Computed values

At the ωB97X-D3(BJ) level, the exchange reaction GeH₄(g) + TiCl₄(g) → GeH₃Cl(g) + TiHCl₃(g) shows a length of the first reactant's germanium–hydrogen bond undergoing reaction of 1.53 Å, a Mayer bond order of the first reactant's reacting germanium–hydrogen bond of 0.96, a net charge on the Ge atom in reactant 1 by Hirshfeld partitioning of 0.24 e, a length of the titanium–chlorine bond that reacts in the second reactant of 2.16 Å, a BO_Mayer(Ti–Cl) of the reacting bond in reactant 2 of 1.20 and a Hirshfeld charge on Ti in the second reactant of 0.42 e.